First-principles data

Task: estimate the r2SCAN-D4/SMD//B3LYP-D4 result for Si-H bond breaking by aqueous HF2⁻ etchant on silicon (Si(SiH3)3-H cluster model) (associative pathway, 2 additional explicit waters, etchant concentration 1 mol/L) (remark: this method missed its lab check).
Answer: relative Gibbs energy of the pre-reactive complex (25 °C, separated reactants as zero) 31.5 kJ mol⁻¹, first transition-state free energy referenced to the reactants at infinite separation (silicon–fluorine bond formation, 25 °C) 75.9 kJ mol⁻¹, free energy of the adduct intermediate relative to the isolated reactants at 25 °C 68.5 kJ mol⁻¹ and free energy of the product complex with respect to the isolated reactants at 25 °C -26.2 kJ mol⁻¹

Q: What does DLPNO-CCSD(T)/CBS//B3LYP-D4 plus ωB97M-V/SMD solvation give for HF-induced Si–Si bond scission in the silicon model cluster SiH(SiH3)2–SiH3 in the aqueous phase (no further explicit waters, etchant at 1 mol/L, direct path with no adduct) (remark: this method missed its lab check)?
A: The relative Gibbs energy of the pre-reactive complex (25 °C, separated reactants as zero) is 18.8 kJ mol⁻¹, the G_rel(TS) referenced to separated reactants, Si-F bond making, Si-Si bond breaking plus H transfer, 25 °C is 202.8 kJ mol⁻¹ and the free energy of the product complex with respect to the isolated reactants at 25 °C is -58.8 kJ mol⁻¹.

Q: What does ωB97M-V/SMD//B3LYP-D4 give for the aqueous cleavage of the Ti-O bond of Ti(OH)3-OTi(OH)3 (a cluster model of TiO2) by HF2⁻ (no further explicit waters, etchant at 1 mol/L, a path on which the metal first binds the new group) (remark: this method missed its lab check; includes the metal's uptake of water; the metal may hold too few waters; with so few waters the separated reactants lie too high, so the etchant seems too reactive; forms with a further bridge, which can be much lower, were left out)?
A: The relative Gibbs energy of the pre-reactive complex (25 °C, separated reactants as zero) is -13.2 kJ mol⁻¹, the Gibbs energy of activation for TS1 measured from the separated reactants (Ti-F formation and H transfer, 25 °C) is -2.9 kJ mol⁻¹, the Gibbs free energy of the first intermediate (bond intact, new non-water ligand on the metal) relative to the separated reactants at 25 °C is -38.5 kJ mol⁻¹, the G(TS2) − ΣG(isolated reactants) for the Ti–F bond-forming step at 25 °C is -17.5 kJ mol⁻¹, the Gibbs free energy change at 25 °C from the separated reactants to the second intermediate, with the bond intact and a new non-water ligand on the metal center is -66.9 kJ mol⁻¹ and the free energy of the third transition state (Ti-O bond breaking) with respect to the isolated reactants at 25 °C is -22.5 kJ mol⁻¹.

Q: What does DLPNO-CCSD(T)/CBS//B3LYP-D4 plus ωB97M-V/SMD solvation give for aqueous-phase Ge–O bond scission by F⁻ in the Ge(OH)3-OSiH3 model cluster for the oxide of SiGe (associative pathway, 2 additional explicit waters, etchant concentration 1 mol/L) (remark: this method missed its lab check)?
A: The relative Gibbs energy of the pre-reactive complex (25 °C, separated reactants as zero) is 3.2 kJ mol⁻¹, the first transition-state free energy referenced to the reactants at infinite separation (germanium–fluorine bond formation, 25 °C) is 14.7 kJ mol⁻¹, the free energy of the adduct intermediate relative to the isolated reactants at 25 °C is -2.9 kJ mol⁻¹, the free energy of the second transition state (Ge–O bond breaking) relative to the isolated reactants at 25 °C is 47.7 kJ mol⁻¹ and the free energy of the product complex with respect to the isolated reactants at 25 °C is 11.5 kJ mol⁻¹.

Q: What does ωB97M-V/C-PCM//B3LYP-D4 give for the aqueous cleavage of the Sc-N bond of Sc(OH)F(H2O)-NHSc(OH)2(H2O) (a cluster model of ScN) by H3PO4 (3 further explicit waters, etchant at 1 mol/L, a path on which the metal first binds the new group) (remark: this method missed its lab check; includes the metal's uptake of water; the metal may hold too few waters; forms with a further bridge, which can be much lower, were left out)?
A: The relative Gibbs energy of the pre-reactive complex (25 °C, separated reactants as zero) is -132.4 kJ mol⁻¹, the first transition-state free energy referenced to the reactants at infinite separation (scandium–oxygen bond formation, 25 °C) is -122.2 kJ mol⁻¹, the Gibbs free energy of the intermediate (bond intact, new non-water ligand on the metal) relative to the separated reactants at 25 °C is -178.3 kJ mol⁻¹, the relative Gibbs energy of TS2 (Sc-N cleavage and H transfer, 25 °C, separated reactants = 0) is -129.0 kJ mol⁻¹ and the free energy of the product complex with respect to the isolated reactants at 25 °C is -240.1 kJ mol⁻¹.

Task: estimate the ωB97M-V/SMD//B3LYP-D4 result for H3PO4-mediated Ga–N bond scission in the GaN model cluster GaCl2(H2O)-NH2 in water (extra explicit waters: 3, etchant: 1 M, path: new group binds to the metal first) (remark: this method missed its lab check; includes the metal's uptake of water; the metal may hold too few waters).
Answer: relative Gibbs energy of the pre-reactive complex (25 °C, separated reactants as zero) 4.9 kJ mol⁻¹, Gibbs free energy of the intermediate (bond intact, new non-water ligand on the metal) relative to the separated reactants at 25 °C -11.6 kJ mol⁻¹ and free energy of the second transition state (Ga–N bond breaking) relative to the isolated reactants at 25 °C 39.0 kJ mol⁻¹

Q: What does ωB97M-V/C-PCM//B3LYP-D4 give for HF-mediated Ta–O bond scission in the Ta2O5 model cluster TaO(OH)2-OTaO(OH)2 in water (extra explicit waters: 2, etchant: 1 M, path: new group binds to the metal first) (remark: this method missed its lab check; includes the metal's uptake of water; the metal may hold too few waters; forms with a further bridge, which can be much lower, were left out)?
A: The relative Gibbs energy of the pre-reactive complex (25 °C, separated reactants as zero) is -51.4 kJ mol⁻¹, the Gibbs free energy of the intermediate (bond intact, new non-water ligand on the metal) relative to the separated reactants at 25 °C is -132.3 kJ mol⁻¹ and the free energy of the product complex with respect to the isolated reactants at 25 °C is -76.4 kJ mol⁻¹.

Task: estimate the ωB97M-V/SMD//B3LYP-D4 result for the H3PO4-aided water scission of the Si-O bond in Si(OH)F2-OH, in the aqueous phase (associative pathway, 3 additional explicit waters, etchant concentration 1 mol/L) (remark: this method missed its lab check; a structure keeps a stray imaginary mode).
Answer: relative Gibbs energy of the pre-reactive complex (25 °C, separated reactants as zero) 10.7 kJ mol⁻¹ and second-intermediate free energy referenced to the free reactants (adduct, 25 °C) 36.6 kJ mol⁻¹

Task: estimate the ωB97M-V/C-PCM//B3LYP-D4 result for the aqueous cleavage of the Si-N bond of Si(CH3)3-NHSiH3 (a cluster model of SiCN) by water (helped by NH3) (3 further explicit waters, etchant at 1 mol/L, associative path) (remark: this method missed its lab check).
Answer: relative Gibbs energy of the pre-reactive complex (25 °C, separated reactants as zero) 35.5 kJ mol⁻¹, first transition-state free energy referenced to the reactants at infinite separation (silicon–oxygen bond formation, 25 °C) 127.2 kJ mol⁻¹, free energy of the adduct intermediate relative to the isolated reactants at 25 °C 118.5 kJ mol⁻¹ and free energy of the product complex with respect to the isolated reactants at 25 °C -2.5 kJ mol⁻¹

Task: estimate the r2SCAN-D4/SMD//B3LYP-D4 result for solution-phase oxidation of the Si-Si linkage of SiH3-SiH3 (a molecular cluster representing silicon) by HO2⁻ in water (stepwise oxidative pathway, 1 M etchant, 4 added explicit waters) (remark: this method missed its lab check).
Answer: relative Gibbs energy of the pre-reactive complex (25 °C, separated reactants as zero) 21.8 kJ mol⁻¹, first transition-state free energy referenced to the reactants at infinite separation (silicon–oxygen bond formation, 25 °C) 32.3 kJ mol⁻¹, free energy of the adduct intermediate relative to the isolated reactants at 25 °C 23.0 kJ mol⁻¹, ΔG‡ of TS2 for Si–O formation with Si–Si cleavage, O–O cleavage and H transfer at 25 °C, measured from the separated reactants 21.0 kJ mol⁻¹ and free energy of the product complex with respect to the isolated reactants at 25 °C -494.8 kJ mol⁻¹

Task: estimate the PBE0-D3(BJ)/SMD//B3LYP-D4 result for the attack of HF2⁻(aq) that breaks the Ti–O bond of TiF3-OSi(OH)3 (a cluster representing titanium silicate) (extra explicit waters: 3, etchant: 1 M, path: new group binds to the metal first) (remark: this method missed its lab check; includes the metal's uptake of water; the metal may hold too few waters; forms with a further bridge, which can be much lower, were left out).
Answer: relative Gibbs energy of the pre-reactive complex (25 °C, separated reactants as zero) -48.5 kJ mol⁻¹, Gibbs energy of activation for TS1 measured from the separated reactants (Ti-F formation and H transfer, 25 °C) -16.0 kJ mol⁻¹, Gibbs free energy of the first intermediate (bond intact, new non-water ligand on the metal) relative to the separated reactants at 25 °C -64.3 kJ mol⁻¹, G(TS2) − ΣG(isolated reactants) for the Ti–F bond-forming step at 25 °C -37.8 kJ mol⁻¹, Gibbs free energy change at 25 °C from the separated reactants to the second intermediate, with the bond intact and a new non-water ligand on the metal center -60.9 kJ mol⁻¹ and Gibbs free energy at 25 °C of the 3rd intermediate (bond uncleaved, newly coordinated non-aqua ligand on the metal) minus that of the isolated reactants -75.9 kJ mol⁻¹

Task: estimate the LC-ωPBE-D3(BJ)/SMD//B3LYP-D4 result for H3PO4-mediated Sn–O bond scission in the SnO2 model cluster Sn(OH)3-OSn(OH)3 in water (+1 explicit H₂O, etchant 1 mol/L, metal coordinates the incoming group first) (remark: this method missed its lab check; includes the metal's uptake of water; the metal may hold too few waters; forms with a further bridge, which can be much lower, were left out).
Answer: relative Gibbs energy of the pre-reactive complex (25 °C, separated reactants as zero) -24.7 kJ mol⁻¹, Gibbs free energy of the first intermediate (bond intact, new non-water ligand on the metal) relative to the separated reactants at 25 °C -75.3 kJ mol⁻¹, ΔG of TS2 vs. separated reactants (H transfer, 25 °C) -57.6 kJ mol⁻¹, Gibbs free energy change at 25 °C from the separated reactants to the second intermediate, with the bond intact and a new non-water ligand on the metal center -70.3 kJ mol⁻¹ and free energy of the product complex with respect to the isolated reactants at 25 °C -31.8 kJ mol⁻¹

Q: What does ωB97M-V/SMD//B3LYP-D4 give for H3PO4-mediated water attack that cleaves the Si–O bond of Si(CH3)F2-OSiH3 (a molecular model of a low-κ organosilicate) in aqueous solution (associative pathway, 3 additional explicit waters, etchant concentration 1 mol/L) (remark: this method missed its lab check)?
A: The relative Gibbs energy of the pre-reactive complex (25 °C, separated reactants as zero) is 25.3 kJ mol⁻¹, the first transition-state free energy referenced to the reactants at infinite separation (silicon–oxygen bond formation, 25 °C) is 55.2 kJ mol⁻¹, the G_rel of the 1st intermediate (adduct, T = 25 °C, referenced to separated reactants) is 50.9 kJ mol⁻¹, the second-intermediate free energy referenced to the free reactants (adduct, 25 °C) is 60.4 kJ mol⁻¹, the ΔG(TS3, Si–O cleavage + H transfer) vs. separated reactants at 25 °C is 61.1 kJ mol⁻¹ and the free energy of the product complex with respect to the isolated reactants at 25 °C is 37.1 kJ mol⁻¹.

Q: What does ωB97M-V/C-PCM//B3LYP-D4 give for the aqueous cleavage of the Sn-O bond of Sn(OH)3-OIn(OH)2(H2O) (a cluster model of an oxide of In, Ga, Zn or Sn, such as IGZO or ITO) by acid hydrolysis with H3O⁺ (3 extra explicit H2O, [etchant] = 1 M, hydrolysis pathway) (remark: this method missed its lab check; includes the metal's uptake of water; the metal may hold too few waters; forms with a further bridge, which can be much lower, were left out)?
A: The relative Gibbs energy of the pre-reactive complex (25 °C, separated reactants as zero) is -143.6 kJ mol⁻¹, the free-energy level of the transition state relative to the separated reactants, Sn-O bond scission with H transfer, 25 °C is -90.0 kJ mol⁻¹ and the free energy of the product complex with respect to the isolated reactants at 25 °C is -105.5 kJ mol⁻¹.

Task: estimate the DLPNO-CCSD(T)/CBS//B3LYP-D4 plus ωB97M-V/SMD solvation result for Si-Si bond cleavage in Si(SiH3)F2-SiH3 (a cluster model of silicon) by OH⁻ in aqueous solution (1 additional explicit water molecule(s), etchant 1 mol/L, associative pathway) (remark: this method missed its lab check; with so few waters the separated reactants lie too high, so the etchant seems too reactive).
Answer: relative Gibbs energy of the pre-reactive complex (25 °C, separated reactants as zero) 29.5 kJ mol⁻¹, free energy of the adduct intermediate relative to the isolated reactants at 25 °C -78.6 kJ mol⁻¹, G(TS2) − G(separated reactants) for Si–Si cleavage with H transfer at 25 °C -42.0 kJ mol⁻¹ and free energy of the product complex with respect to the isolated reactants at 25 °C -188.2 kJ mol⁻¹

Q: What does r2SCAN-D4/SMD//B3LYP-D4 give for the aqueous cleavage of the Si-O bond of Si(OSiH3)(OH)2-OH (a cluster model of SiO2) by HF with HCl (3 further explicit waters, etchant at 1 mol/L, its parts already together, associative path) (remark: this method missed its lab check)?
A: The relative Gibbs energy of the pre-reactive complex (25 °C, separated reactants as zero) is 9.9 kJ mol⁻¹, the free energy of activation from the separated reactants to the first transition state at 25 °C (Si–F bond formation with 3 hydrogen transfers) is 52.4 kJ mol⁻¹, the G_rel of the 1st intermediate (adduct, T = 25 °C, referenced to separated reactants) is 19.8 kJ mol⁻¹, the second-intermediate free energy referenced to the free reactants (adduct, 25 °C) is 18.2 kJ mol⁻¹, the free energy of the second transition state (Si–O bond breaking) relative to the isolated reactants at 25 °C is 23.0 kJ mol⁻¹ and the free energy of the product complex with respect to the isolated reactants at 25 °C is -13.1 kJ mol⁻¹.